First-principles data

KCa<sub>3</sub>Al<sub>3</sub>Ge<sub>3</sub>O<sub>14</sub> [Cm], gap: G0W0 by G₀W₀@r2SCAN → calculated E<sub>g</sub>^dir (G0W0, no excitonic effects) 6.43 eV